Computed values

Within harmonic transition-state theory on optB88-vdW//rev-vdW-DF2, Al(CH3)2F* → Al(CH3)F* + CH3* on Mo(321) (remark: the same calculation in rev-vdW-DF2 missed its lab check on barriers) is found to have a base-10 logarithm of the forward reaction rate constant in s⁻¹ at 200 °C of 13.0, a base-10 logarithm of the forward reaction rate constant in s⁻¹ at 300 °C of 13.1, a base-10 logarithm of the forward reaction rate constant in s⁻¹ at 400 °C of 13.1, a log10 of the reverse reaction rate per site in s⁻¹ at unit coverages and 300 °C of 6.8 and a log10 γ at 300 °C, γ = reaction probability per gas-surface collision of 0.0. Within harmonic transition-state theory on RPBE//rev-vdW-DF2, CHNC* → CH* + CN* on Ru(0001) is found to have a base-10 logarithm of the forward reaction rate constant in s⁻¹ at 200 °C of 8.4, a base-10 logarithm of the forward reaction rate constant in s⁻¹ at 300 °C of 9.3, a base-10 logarithm of the forward reaction rate constant in s⁻¹ at 400 °C of 9.9 and a log10 of the reverse reaction rate per site in s⁻¹ at unit coverages and 300 °C of 0.2. the carbon-depositing step CCHC(O)CHCC* → CCHC(O)CHC* + C* on the (211) face of rhodium was studied in harmonic transition-state theory on r²SCAN+rVV10//rev-vdW-DF2 (remark: the same calculation in rev-vdW-DF2 missed its lab check on barriers; the slab's lower magnetic state isn't used), where its base-10 logarithm of the forward reaction rate constant in s⁻¹ at 200 °C equals 2.0, its base-10 logarithm of the forward reaction rate constant in s⁻¹ at 300 °C equals 3.9, its base-10 logarithm of the forward reaction rate constant in s⁻¹ at 400 °C equals 5.4 and its log10 of the reverse reaction rate per site in s⁻¹ at unit coverages and 300 °C equals -2.2. the reaction C2H5* → C2H4* + H* on Ir(111) was studied in harmonic transition-state theory on rev-vdW-DF2 (remark: this method missed its lab check on barriers), where its base-10 logarithm of the forward reaction rate constant in s⁻¹ at 200 °C equals 9.2, its base-10 logarithm of the forward reaction rate constant in s⁻¹ at 300 °C equals 9.8, its base-10 logarithm of the forward reaction rate constant in s⁻¹ at 400 °C equals 10.2 and its log10 of the reverse reaction rate per site in s⁻¹ at unit coverages and 300 °C equals 6.7.